Simulation summary

## O adsorbed on Ti(0001), lowest-energy site at a coverage of 1.9 O/nm²
rev-vdW-DF2 results
remark: magnetic, but relaxed without spin
O vib. freq. (fixed host, min. of 3 modes): 398 1/cm
O vibrational frequency (second highest of three modes, frozen lattice): 399 1/cm
largest of the three oxygen vibration frequencies in the rigid-lattice approximation: 469 1/cm